Fm-3m AgCl(100) on F-43m GaAs(100), fit 2 | r2SCAN+rVV10 with HSE06 band edges | valence band step from GaAs to AgCl: -2.09 eV | conduction band step from GaAs to AgCl: -1.04 eV
tetragonal V3B2 (110) on trigonal Nd2O2Se (01-11) | r2SCAN+rVV10 (remark: this method failed a lab check: work of separation) | ideal work of separation (W_sep): 1.84 J/m^2
film of tetragonal CaO2 (001) on rhombohedral NaRhO2 (0001) | r2SCAN+rVV10 with HSE06 band edges | valence band step from NaRhO2 to CaO2: -2.83 eV | conduction band step from NaRhO2 to CaO2: -0.970 eV
P42/mnm RuO2(110) on Fm-3m LiBr(100) | r2SCAN+rVV10 (remark: this method failed a lab check: work of separation) | ideal work of separation (W_sep): 0.734 J/m^2
tetragonal Ta2B (001) on hexagonal AuSn (10-10) | r2SCAN+rVV10 | ideal work of separation (W_sep): 2.94 J/m^2 | shortest interatomic distance across the interface: 2.79 angstrom | contact potential difference: 0.700 eV
tetragonal HfPd2Al5 (space group No. 139) | r2SCAN | density ρ: 7.01 g/cm3 | decomposition energy (negative if stable): 8 meV atom⁻¹ | cohesive energy: 4.75 eV/atom | electronic density of states at the Fermi level N(EF): 0.19 per eV per atom
film of hexagonal BN (0001) on cubic GeTe (100) | r2SCAN+rVV10 with HSE06 band edges | valence band step from GeTe to BN: -2.46 eV | conduction band step from GeTe to BN: 2.78 eV
P42/mnm CoF2(100) on P42/mnm SnO2(100) | r2SCAN+rVV10 | ideal work of separation (W_sep): 2.51 J/m^2 | shortest interatomic distance across the interface: 1.94 angstrom | interface dipole (ID): -0.157 eV
L12 HfIr3 (111) on rhombohedral NaScO2 (0001) | r2SCAN+rVV10 (remark: this method failed a lab check: work of separation) | ideal work of separation (W_sep): 0.583 J/m^2
a-Hf0.9Si0.1O2/4H-SiC insulator-semiconductor interface | r2SCAN with hybrid band edges (remark: a learned potential made the glass; this method failed a lab check: barrier for electrons) | conduction band step from 4H-SiC to Hf0.9Si0.1O2: 1.10 eV
film of tetragonal HfO2 (001) on perovskite CaSnO3 (010) | r2SCAN+rVV10 with HSE06 band edges | valence band step from CaSnO3 to HfO2: -0.0340 eV | conduction band step from CaSnO3 to HfO2: 2.06 eV
Zr3Si2 on Si(111) | r2SCAN with HSE06 band edges | electron Schottky barrier: 0.452 eV | hole Schottky barrier: 0.667 eV
VSi2 in contact with Cd2SeTe (110) | r2SCAN | interface energy: 1.62 J/m^2
bcc Mo (110) on monoclinic BeP2 (11-1) | r2SCAN+rVV10 (remark: this method failed a lab check: work of separation) | ideal work of separation (W_sep): 2.53 J/m^2
Mo2C on InP(110) | r2SCAN | interface energy: 1.27 J/m^2
Ru(0001) on Pb-ended PbTiO3(100) (tetragonal perovskite structure) | r2SCAN+rVV10 with HSE06 band edges | electron Schottky barrier: 1.04 eV
Fm-3m Pt(111) on R-3m HgIn(01-12) | r2SCAN+rVV10 | ideal work of separation (W_sep): 2.96 J/m^2 | shortest interatomic distance across the interface: 2.66 angstrom | contact potential difference: 1.80 eV
R-3m As(0001) on Fm-3m KF(100) | r2SCAN+rVV10 with HSE06 band edges (remark: this method failed a lab check: a barrier's change between two metals on one substrate) | electron Schottky barrier: 4.52 eV | hole Schottky barrier: 3.88 eV
film of orthorhombic KCuO2 (010) on tetragonal CuAlSe2 (101), fit 2 | r2SCAN+rVV10 with HSE06 band edges | valence band step from CuAlSe2 to KCuO2: 0.885 eV | conduction band step from CuAlSe2 to KCuO2: 1.52 eV
film of rhombohedral KErS2 (0001) on orthorhombic MgGeN2 (100) | r2SCAN+rVV10 with HSE06 band edges (remark: 4f levels left out) | valence band step from MgGeN2 to KErS2: 2.25 eV | conduction band step from MgGeN2 to KErS2: 1.28 eV
cubic TaIr3 (111) on cubic K2Pt (111) | r2SCAN+rVV10 (remark: this method failed a lab check: work of separation) | ideal work of separation (W_sep): 1.87 J/m^2
Pmc21 ScAlN2(110) [wurtzite (10-10)] on Fm-3m PbSe(110), fit 2 | r2SCAN+rVV10 with HSE06 band edges | valence band step from PbSe to ScAlN2: -1.74 eV | conduction band step from PbSe to ScAlN2: 2.16 eV
bcc Nb (111)/trigonal MgO2H2 (0001) interface | r2SCAN+rVV10 with HSE06 band edges (remark: this method failed a lab check: a barrier's change between two metals on one substrate) | electron Schottky barrier: 1.70 eV | hole Schottky barrier: 4.84 eV
film of cubic CaO (100) on trigonal MgAl2C2 (10-11), fit 2 | r2SCAN+rVV10 with HSE06 band edges | valence band step from MgAl2C2 to CaO: -2.64 eV | conduction band step from MgAl2C2 to CaO: 0.144 eV
ZrGe2 in contact with CdTe (001) | r2SCAN with HSE06 band edges (remark: this method failed a lab check: a barrier's change between two contacts on one III–V crystal; this method failed a lab check: a barrier's change between two nitrides or other such compounds on Si or Ge) | electron Schottky barrier: 0.374 eV | hole Schottky barrier: 0.869 eV
hexagonal NdGa2 (0001)/SiO2 (110) (I-42d) interface | r2SCAN+rVV10 with HSE06 band edges (remark: this method failed a lab check: a barrier's change between two metals on one substrate; 4f levels left out) | electron Schottky barrier: 2.62 eV | hole Schottky barrier: 5.21 eV
hexagonal Ru (10-11) on zircon-type HfSiO4 (110) | r2SCAN+rVV10 (remark: this method failed a lab check: work of separation) | ideal work of separation (W_sep): 1.43 J/m^2
orthorhombic NbRhSb (space group No. 62) | r2SCAN+rVV10 | atomic volume: 17.6 Å³ per atom
CaMg5As4 (space group P-3m1) | r2SCAN | energy released on reaction with solid magnesium: 0.00 eV per Mg atom | first-step mass gain due to Mg uptake: 0.0 %
cubic TaN (100) on SiO2 (001) (P41212) | r2SCAN+rVV10 | shortest interatomic distance across the interface: 1.75 angstrom
rhombohedral Y2C (0001) on cubic La (111) | r2SCAN+rVV10 | ideal work of separation (W_sep): 1.79 J/m^2 | shortest interatomic distance across the interface: 3.97 angstrom | contact potential difference: 0.547 eV
orthorhombic PbCl2 (101) on hexagonal MoTe2 (0001) | r2SCAN+rVV10 | ideal work of separation (W_sep): 0.264 J/m^2 | shortest interatomic distance across the interface: 3.40 angstrom | interface dipole (ID): 0.333 eV